* tetragonal HfAsBi (P4/nmm): hybrid DFT (HSE06) density of states within about 0.2 eV of the Fermi level 0.117 states/eV per atom
* tetragonal Ag2InGaSe4 (I-4): hybrid DFT (HSE06) formation energy -0.6 eV/atom